| formula | case | theory | d<sub>min</sub>(Pt–Se), q = 0 [angstrom] | platinum displacement from the lattice site in the 0 charge state [angstrom] | d<sub>min</sub>(Pt–Se), q = -1 [angstrom] | platinum displacement from the lattice site in the -1 charge state [angstrom] |
|---|---|---|---|---|---|---|
| hexagonal CdSe | Pt at the Cd position (PtCd) | r2SCAN+rVV10 | 2.49 | 0.23 | 2.44 | 0.43 |